Simulation summary

Task: estimate the r2SCAN meta-GGA result for Y4AgSe2S [P2/m].
Answer: partial DOS of Ag 4d states at EF per eV and Ag atom 0.050, partial DOS of Y 4d states at EF per eV and Y atom 0.93, partial DOS of Se 4p states at EF per eV and Se atom 0.12 and partial DOS of S 3p states at EF per eV and S atom 0.069

Q: What does r2SCAN meta-GGA give for BaIn2Al2 [I4/mmm, tetragonal]?
A: The partial DOS of Ba 5d states at EF per eV and Ba atom is 0.16, the partial DOS of In 5s states at EF per eV and In atom is 0.064, the partial DOS of In 5p states at EF per eV and In atom is 0.14 and the partial DOS of Al 3p states at EF per eV and Al atom is 0.18.

Q: What does r2SCAN meta-GGA give for SrNiSn2 [Pnma, orthorhombic]?
A: The partial DOS of Sr 4d states at EF per eV and Sr atom is 0.32, the partial DOS of Ni 3d states at EF per eV and Ni atom is 0.43, the partial DOS of Sn 5s states at EF per eV and Sn atom is 0.041 and the partial DOS of Sn 5p states at EF per eV and Sn atom is 0.35.

Task: estimate the r2SCAN meta-GGA result for Ba3MgPt2O9 [P63/mmc, hexagonal].
Answer: partial DOS of Ba 5d states at EF per eV and Ba atom 0.064, partial DOS of Pt 5d states at EF per eV and Pt atom 0.98 and partial DOS of O 2p states at EF per eV and O atom 0.42

Task: estimate the r2SCAN meta-GGA result for MgGa8Al2 [P-1, triclinic].
Answer: partial DOS of Ga 4s states at EF per eV and Ga atom 0.11, partial DOS of Ga 4p states at EF per eV and Ga atom 0.27 and partial DOS of Al 3p states at EF per eV and Al atom 0.22

Task: estimate the r2SCAN meta-GGA result for LaIrGa6 [P4/mmm, tetragonal].
Answer: partial DOS of La 5d states at EF per eV and La atom 0.38, partial DOS of La 4f states at EF per eV and La atom 0.16, partial DOS of Ir 5d states at EF per eV and Ir atom 0.33, partial DOS of Ga 4s states at EF per eV and Ga atom 0.041 and partial DOS of Ga 4p states at EF per eV and Ga atom 0.25

Task: estimate the r2SCAN+rVV10 result for Zr5P2Te4 [R-3m, rhombohedral].
Answer: partial DOS of Zr 4d states at EF per eV and Zr atom 0.45, partial DOS of P 3p states at EF per eV and P atom 0.046, partial DOS of Te 5s states at EF per eV and Te atom 0.007 and partial DOS of Te 5p states at EF per eV and Te atom 0.11

Task: estimate the r2SCAN meta-GGA result for Hf2Pt9Sb [P4/mmm, tetragonal].
Answer: partial DOS of Hf 5d states at EF per eV and Hf atom 0.16, partial DOS of Pt 5d states at EF per eV and Pt atom 0.21, partial DOS of Sb 5s states at EF per eV and Sb atom 0.040 and partial DOS of Sb 5p states at EF per eV and Sb atom 0.85

Q: What does r2SCAN+rVV10 give for TlMnGeSe3 [P21/m, monoclinic]?
A: The partial DOS of Tl 6s states at EF per eV and Tl atom is 0.035, the partial DOS of Tl 6p states at EF per eV and Tl atom is 0.12, the partial DOS of Mn 3d states at EF per eV and Mn atom is 0.53, the partial DOS of Ge 4s states at EF per eV and Ge atom is 0.069, the partial DOS of Ge 4p states at EF per eV and Ge atom is 0.085 and the partial DOS of Se 4p states at EF per eV and Se atom is 0.35.

Task: estimate the r2SCAN meta-GGA result for BaSn2 [P-3m1, trigonal].
Answer: partial DOS of Ba 5d states at EF per eV and Ba atom 0.043, partial DOS of Sn 5s states at EF per eV and Sn atom 0.007 and partial DOS of Sn 5p states at EF per eV and Sn atom 0.021

Task: estimate the r2SCAN meta-GGA result for Y2IrAl [P21/m, monoclinic].
Answer: partial DOS of Y 4d states at EF per eV and Y atom 0.72, partial DOS of Ir 5d states at EF per eV and Ir atom 0.31 and partial DOS of Al 3p states at EF per eV and Al atom 0.74

Q: What does r2SCAN meta-GGA give for NbNiRh [Amm2, orthorhombic]?
A: The partial DOS of Nb 4d states at EF per eV and Nb atom is 0.60, the partial DOS of Ni 3d states at EF per eV and Ni atom is 0.41 and the partial DOS of Rh 4d states at EF per eV and Rh atom is 0.38.